DFT results

Q: What does DFT (PBE) give for KVMnH7 [C2/m]?
A: The largest atomic moment is 0.90 μB, the magnetisation is 0.13 T, the size of the spin polarisation at Fermi level is 87 % and the lead of parallel spins over the best other order is -0.1 meV per magnetic atom.

Task: estimate the r2SCAN linear response result for RbFePdF6 [P4/nmm].
Answer: magnon bandwidth by linear response 228 meV, Curie-Weiss temperature by linear response -441 K, spin-wave stiffness by linear response 779 meV Å² and mean-field Curie temperature by linear response 745 K

Task: estimate the r2SCAN+D4 result for SCl₃ [#12].
Answer: net magnetic moment 0.0 μB per atom

Task: estimate the r2SCAN+rVV10 result for Cs₃NbO₄ [#44].
Answer: formation energy -2.4 eV per atom

Task: estimate the r2SCAN+rVV10 result for chalcopyrite CuGaTe2 [I-42d] (species: Te).
Answer: energy to give off solid Te 0.43 eV per Te atom and mass that the first step gives off as Te 43.8 %

Q: What does r2SCAN meta-GGA give for ZrCrP [#62]?
A: The formation energy is -1.0 eV per atom.

Task: estimate the r2SCAN+U result for NiTeO4 [P21212].
Answer: formation energy -1.2 eV per atom

Task: estimate the r2SCAN+rVV10 result for SrZnCl₄ [#88].
Answer: density 3.28 g/cm³, energy above competing phases -9 meV/atom and cohesive energy 3.67 eV/atom